According to HSE06, tetragonal Zr<sub>4</sub>Au (I4/mmm) has a volume per atom of 21.9 Å3/atom. According to SevenNet-0 (machine-learned potential), orthorhombic CsKAgAs (Ama2) has a volume per atom of 35.4 Å3/atom. At the MS2 level, tetragonal IrAu<sub>2</sub> (I4/mmm) shows a volume per atom of 16.0 Å3/atom. According to PET-OMat-S (machine-learned potential), half-Heusler MnCoTe (+1.5% [111] uniaxial strain) has a volume per atom of 17.0 Å3/atom. According to MS1, rhombohedral Nb<sub>2</sub>V<sub>3</sub>Fe (R-3m) (-3% (0001) biaxial strain) has a volume per atom of 14.1 Å3/atom. At the mBEEF level, orthorhombic Ca<sub>2</sub>MgPd<sub>2</sub> (Immm) shows a volume per atom of 23.1 Å3/atom. According to HSE06, orthorhombic Nb<sub>3</sub>Cr (Immm) has a volume per atom of 16.2 Å3/atom. According to r2SCAN+SOC, ZnSnSb2 (I-42d) (-0.75% biaxial strain in the (110) plane) has a volume per atom of 31.3 Å3/atom.